Calculated properties

Nb<sub>3</sub>Sb in Pm-3n, no. 223, ε_[001] = +2%, uniaxial by TPSS => electronic DOS in a window of about ±0.2 eV centered on the Fermi energy 0.547 states/eV per atom, energy relative to the unstrained structure 6.535 meV atom⁻¹, applied uniaxial stress (σ > 0 for tension) 5.610 GPa
ordered CuAl<sub>0.5</sub>In<sub>0.5</sub>O<sub>2</sub> in R-3m, no. 166 by r2SCAN meta-GGA => calculated energy gap 0.9 eV